According to hybrid DFT (HSE06), ScBeAlSiC3 in P63mc has a calculated band gap of 0.7 eV.

At the r2SCANh level, Sn2SiO4 in #9 shows a calculated band gap of 2.5 eV.

At the DFT (r2SCAN) level, KYPt4 in P6/mmm shows a calculated band gap of 0.0 eV.

According to hybrid DFT (HSE06), SiTe2 in I-42d has a calculated band gap of 2.3 eV.